[transition-state theory on RPBE//r²SCAN+rVV10] OH-functionalized amorphous SiO2 at 4.1 OH/nm², etch step (*O)3SiF + HBr(g) → (*O)2SiBrF + *OH (HBr breaking the Si-O back bond), Si site, starting coordination 1 F (1.56 Å) + 3 O (1.61, 1.62, 1.63 Å), rupture of the 1.63 Å bond, lateral cell area 1.45 nm² (remark: r2SCAN+rVV10 missed its lab check on barriers; one patch of a glass that a learned potential made; one site of one small amorphous model; the surface is metastable, as it has a lower form): log₁₀ of the barrier-crossing rate (s⁻¹ per free site) from the gas phase at 25 °C and 1 Torr = -18.9, log₁₀ of the barrier-crossing rate (s⁻¹ per free site) from the gas phase at 250 °C and 1 Torr = -9.8, log₁₀ of the barrier-crossing rate (s⁻¹ per free site) from the gas phase at 600 °C and 1 Torr = -4.8
[transition-state theory on HSE06-D3(BJ)//r²SCAN+rVV10 with a ωB97M-V cluster correction] Si(111) with each top-layer Si atom bearing one H, reaction Si-H* + MoO2Cl2 → Si-MoO2Cl* + HCl (ligand exchange on a hydrogen-ended surface), 1.15 nm² surface cell (remark: not checked against measurements): log10 r (r in s⁻¹ per free site), from the gas phase at 1 Torr and 100 °C = -14.5, log10 r (r in s⁻¹ per free site), from the gas phase at 1 Torr and 200 °C = -11.2, log10 r (r in s⁻¹ per free site), from the gas phase at 1 Torr and 300 °C = -9.0, log10 r (r in s⁻¹ per free site), from the gas phase at 1 Torr and 400 °C = -7.4, log10 of the rate constant in s⁻¹ from the adsorbed state at 100 °C = -8.1, log10 of the rate constant in s⁻¹ from the adsorbed state at 200 °C = -3.8